{"compound": "CaGaInMg", "space_group": "F4̄3m", "method": "r²SCAN", "bulk elastic modulus [GPa]": 43}
{"compound": "Ga₂Nd", "space_group": "P6/mmm", "method": "r²SCAN", "bulk elastic modulus [GPa]": 78}
{"compound": "Al₉Gd₂Ir₃", "space_group": "Cmcm", "method": "r²SCAN", "bulk elastic modulus [GPa]": 139}
{"compound": "Fe₂La₃Sn₄", "space_group": "C2/m", "method": "r²SCAN", "bulk elastic modulus [GPa]": 64}